When substitutional Bi on the Sb site (Bi_Sb) (next to 2 Au and 3 Se) in AuSb3Se3 [P2_1/m, #11] (1 in 12) is calculated with OFR2 (remark: doubtful: it includes the strain energy of another functional's geometry), the ΔE_sub is -0.05 eV.
When Zn substituting for Fe in Sr2FeNbO6 [Fm-3m] (1 in 4) is calculated with PBEsol (remark: not the ground state), the ΔE_sub is -0.04 eV.
We ran HSE06 on a (11-20) film of In4P3Sb (about 11 Å thick ({110} on the underlying cubic axes), with Bi for the outermost Sb) and found that its calculated lowest direct band-gap energy E_dir is 1.382 eV.
We ran PBEsol on Al4AuBa2Ga3 [P-4m2, #115] and found that its density of states within about 0.4 eV of the Fermi energy is 0.361 states/eV per atom.
We ran PBEsol on CuGeU(11-20) surface [P-6m2, #187] (8.2 Å film) and found that its mean nearest-neighbour (NN) spacing is 2.552 Å, its slab thickness between the outermost nuclei is 6.387 Å and its closest atom–atom distance is 2.323 Å.
When PtSrZn [P4/nmm, #129] is calculated with PBEsol, the density of states within about 0.4 eV of the Fermi energy is 0.374 states/eV per atom.
When Cd4S3Te [Cm, #8] is calculated with HSE06, the median of the optical transition energies is 6.267 eV.
When substitutional Hf on the Ta site (Hf_Ta) (site 1 of 3) in S3Ta2 [P6_322, #182] (1 in 24) is calculated with r2SCAN, the ΔE_sub is -1.18 eV.
We ran vdW-DF on Ir2PdSn4 [R-3m, #166] and found that its density of states within about 0.2 eV of the Fermi energy is 0.438 states/eV per atom.
When Bi2O6U(11-20) surface [P-3m1, #164] (7.7 Å film) is calculated with HSEsol, the calculated Eg is 3.00 eV.
When P substituting for Te in UAsTe [P4/nmm] (1 in 8) is calculated with PBEsol, the density of states within about 0.4 eV of the Fermi energy is 2.110 states/eV per atom, the spin polarization ratio near the Fermi energy is 81.76 %, the cell spin magnetic moment is 17.48 Bohr magnetons and the maximum local spin moment is 2.037 Bohr magnetons.
When substitutional Li on the Cu site (Li_Cu) (site 1 of 3) in Co7Cu3 [P3m1, #156] (8.33% Li) is calculated with r2SCAN, the density of states within about 0.4 eV of the Fermi energy is 0.670 states/eV per atom, the spin polarization ratio near the Fermi energy is -59.63 %, the cell spin magnetic moment is 48.48 Bohr magnetons and the maximum local spin moment is 1.866 Bohr magnetons.